Calculated properties

orthorhombic Ga2Se3 [Imm2]
functional: HSE
calculated largest spacing between adjacent energy levels near the Fermi level: 1.648 eV
calculated E$_{LUMO}$ − E$_{HOMO}$: 1.648 eV
measured: Ga2Se3 (phase not stated): band gap 1.9 eV

Sn$_{3}$Ag$_{5}$Pd$_{4}$ [P3m1, trigonal], substitutional Li on the Ag site (site 2 of 5), sublattice concentration 1/20
functional: HSE
ΔE$_{sub}$: -0.68 eV